First-principles data

crystal, system, theory, remark, result
non-crystalline InGaZnO4 formed by cooling at 3 kelvin per picosecond, "Ga atom (neighbours O at 1.83, 1.84, 1.86 and 1.88 Å; nearest metal Zn at 2.99 Å; 3.95 Å from the defect) at an O vacancy (charge +1; the missing O was bonded to 2 Ga and 1 Zn; nearest metals Ga at 1.6 Å, Zn at 1.7 Å, Ga at 2.1 Å, Zn at 3.6 Å and Zn at 3.6 Å)", LAK on r2SCAN geometries, not checked against measurements; a learned potential made the glass; the isotropic part lacks core polarization; this form is never the stable one in HSE06, isotropic ⁶⁹Ga hyperfine coupling 37.2 MHz; principal ⁶⁹Ga hyperfine value (smallest in size) 34.3 MHz; principal ⁶⁹Ga hyperfine value (middle in size) 34.7 MHz; principal ⁶⁹Ga hyperfine value (largest in size) 42.7 MHz
"hydroxylated monoclinic HfO2(001), with 7.6 bridging OH per nm², after replacing 7.6 OH per nm² by Br", 1.05 nm² cell, r2SCAN+rVV10, -, shift of the vacuum level from the unmodified surface (against the potential deep in the slab) 1.25 eV
amorphous SiO2 surface bearing 4.1 OH groups per nm², "reaction O-[C3H9Si]* + Ru(EtCp)2 → O-Ru(EtCp)* + [C3H9Si]EtCp (Ru(EtCp)2 = bis(ethylcyclopentadienyl)ruthenium) at a full inhibitor layer of hexamethyldisilazane (bound by SiMe3(NHSiMe3) + H* → SiC3H9* + SiC3H11N; 2.8 per nm²), 1.45 nm² cell, gas at 10 Pa", transition-state theory on optB88-vdW//r2SCAN+rVV10, "not checked against measurements; from a constrained structure, not a true saddle; one patch of a glass that a learned potential made; the slab has a lower form; with estimated vibrations", Arrhenius activation energy of the reaction from the adsorbed state (250 °C) 4.15 eV; log10 of the rate constant of the reaction from the adsorbed state in s⁻¹ (250 °C) -28.9; log10 of the reaction probability per collision (250 °C) -40.4
reaction Ru(Me-amd)* → Ru(CH3NC(CH3)NCH2)* + H* on Ru(10-11), "Me-amd: N,N'-dimethylacetamidinate", optB88-vdW//rev-vdW-DF2, this method puts whole depositions too far uphill, reaction energy (each species adsorbed separately) -0.31 eV
"unpassivated, adsorbate-free Si(001) surface, 2×1", "reaction Si3H8(g) → Si3H7* + H* (dissociative adsorption) at neighbouring atoms of two dimers in one row (bare Si and bare Si), 2.36 nm² cell", transition-state theory on HSE06-D3(BJ)//r2SCAN+rVV10, r2SCAN+rVV10 missed its lab check on barriers, "log10 of the rate constant of crossing the barrier in s⁻¹ (from the adsorbed state, 1000 °C) 10.9"
Si at the [1-10] Σ11 (332) symmetric tilt grain boundary in bcc Mo, "substituting for Mo 2.5 Å from the boundary plane, one solute atom per 0.93 nm²", r2SCAN, this method missed its lab check, segregation energy from a substitutional site in bulk Mo (negative if bound) -0.06 eV